Cu$_{2}$Tl$_{2}$SiS$_{4}$ (001) surface (space group Ibam, #72)
functional: DD-RSH-CAM, with the vacuum from r2SCAN+rVV10
ionisation energy (DD-RSH-CAM): 4.49 eV
DD-RSH-CAM electron affinity: 2.37 eV

PbZnF6 (space group R-3), (01-12) surface, against: GaN
functional: DD-RSH-CAM, with the vacuum from r2SCAN+rVV10
ionisation energy (DD-RSH-CAM): 14.10 eV
DD-RSH-CAM electron affinity: 6.65 eV

Na2PbHg3Cl12 (space group C2/m), (001) surface
functional: DD-RSH-CAM, with the vacuum from r2SCAN+rVV10
ionisation energy (DD-RSH-CAM): 9.55 eV
DD-RSH-CAM electron affinity: 5.22 eV

InSbO$_{4}$ (011) surface (space group P2$_{1}$/c, #14)
functional: DD-RSH-CAM, with the vacuum from r2SCAN+rVV10
ionisation energy (DD-RSH-CAM): 9.99 eV
DD-RSH-CAM electron affinity: 5.89 eV

Cu$_{2}$Tl$_{2}$GeS$_{4}$ (100) surface (space group Ccce, #68)
functional: DD-RSH-CAM, with the vacuum from r2SCAN+rVV10
ionisation energy (DD-RSH-CAM): 4.43 eV
DD-RSH-CAM electron affinity: 2.61 eV

InOCl (space group Pmmn), (001) surface
functional: DD-RSH-CAM, with the vacuum from r2SCAN+rVV10
ionisation energy (DD-RSH-CAM): 9.88 eV
DD-RSH-CAM electron affinity: 4.20 eV

AlTlO$_{2}$ (010) surface (space group C222$_{1}$, #20)
functional: DD-RSH-CAM, with the vacuum from r2SCAN
ionisation energy (DD-RSH-CAM): 6.26 eV
DD-RSH-CAM electron affinity: 1.42 eV